First-principles data

CdZn4O5 (I-4m2), Bi dopant on a Cd site, 1 in every 5 substituted
functional: r2SCAN meta-GGA
substitution energy E_sub: 1.5 eV

Mg8SiGe3 (Pm-3m), P substituting for Ge, 1 in 6
functional: PET-OMat-S+D3(BJ) (machine-learned potential)
substitution energy E_sub: -0.5 eV

Y6MnAs2 (P31m), Zn dopant on an As site, 1 in every 6 substituted
functional: HSE06 hybrid DFT
remark: doubtful: it includes the strain energy of another functional's geometry
substitution energy E_sub: 2.7 eV

Hf2PdSi2 (C2/m), Al dopant on a Si site (next to 5 Hf, 3 Pd and 1 Si), 1 in every 12 substituted
functional: PET-OMAD-S (machine-learned potential)
substitution energy E_sub: 0.7 eV

BaSr2AlO4F (I4/mcm), In dopant on a Sr site, 1 in every 8 substituted
functional: OFR2
remark: doubtful: it includes the strain energy of another functional's geometry
substitution energy E_sub: 4.9 eV

Zr4GaN2S (P-6m2), Hf dopant on a Zr site (site 2 of 2), 1 in every 16 substituted
functional: r2SCAN+SOC
substitution energy E_sub: 0.1 eV

AlB2-type titanium diboride (P6/mmm), Pt dopant on a Ti site, 1 in every 8 substituted
functional: r2SCAN meta-GGA
substitution energy E_sub: 5.6 eV

TaWMo3N5 (P3m1), Nb dopant on a W site, 1 in every 4 substituted
functional: HSE06 hybrid DFT
remark: doubtful: it includes the strain energy of another functional's geometry
substitution energy E_sub: -2.5 eV

Mg6ZnGa (Amm2), In dopant on a Ga site, 1 in every 8 substituted
functional: DFT (PBEsol)
substitution energy E_sub: 0.0 eV

InSn2Br5 (Fmmm), Pb dopant on an In site, 1 in every 4 substituted
functional: SOGGA
remark: doubtful: it includes the strain energy of another functional's geometry
substitution energy E_sub: 0.8 eV

Ag2HgSnSe4 (Pmn2_1), Sb dopant on an Ag site, 1 in every 8 substituted
functional: TM
remark: doubtful: it includes the strain energy of another functional's geometry
substitution energy E_sub: 0.6 eV

niobium pentaiodide (P2_1/c), Se dopant on an I site (site 2 of 5), 1 in every 20 substituted
functional: r2SCAN+D3(BJ)
substitution energy E_sub: 1.3 eV

Ti3InN (R-3m), Bi dopant on a Ti site, 1 in every 21 substituted
functional: SOGGA11
remark: doubtful: it includes the strain energy of another functional's geometry
substitution energy E_sub: 3.4 eV

AgAl5 (P3m1), Cd substituting for Al (site 6 of 10), 1 in 40
functional: LAK
remark: doubtful: it includes the strain energy of another functional's geometry
substitution energy E_sub: 1.0 eV

NbSeO5 (P1), Bi substituting for Nb (6-fold site), 1 in 4
functional: HSE06 hybrid DFT
substitution energy E_sub: 7.7 eV

Au8AgZn5 (I-4), Mg dopant on a Zn site (site 1 of 2), 1 in every 10 substituted
functional: PET-OMat-S (machine-learned potential)
substitution energy E_sub: -0.6 eV